DFT (r2SCAN) predicts that Ni3Bi2S2 in Cmcm (spin-restricted) has an energy of formation of -0.30 eV per atom.
r2SCAN+D4 predicts that SeOBr2 in C2/c has an energy of formation of -0.36 eV per atom. Measurements on SeOBr2 (phase not stated) find a formation enthalpy of -140 kJ/mol, or -0.36275 eV/atom (298.15 K).
DFT (r2SCAN) predicts that K2BaSiO4 in Pmn21 has an energy of formation of -2.60 eV per atom.
r2SCAN+rVV10 gives BaGa2GeSe6 in P1 (spin-restricted) an energy of formation of -0.97 eV per atom.
DFT (r2SCAN) gives Cr2FeCoAs2 in I-42d an energy of formation of -0.09 eV per atom.
PBE0 gives MgAlBO4 in Pnma an energy of formation of -2.91 eV per atom.
r2SCAN+U predicts that MnCr2O6 in P-31m has an energy of formation of -1.87 eV per atom.
r2SCAN+rVV10 gives CuGaBr4 in I-4 an energy of formation of -0.75 eV per atom.
r2SCAN+rVV10 predicts that CsAuHg in Imm2 has an energy of formation of -0.24 eV per atom.
r2SCAN+U predicts that CoF3 in P4_2/mnm has an energy of formation of -2.10 eV per atom. As measured, CoF3 (R-3c) has a formation enthalpy of -187 kcal/mol (single crystal, 298 K).
DFT (r2SCAN) gives BaAuPb in P6_3/mmc an energy of formation of -0.72 eV per atom.
r2SCAN+U+rVV10 gives Tl2CoBr4 in P21/m an energy of formation of -0.83 eV per atom.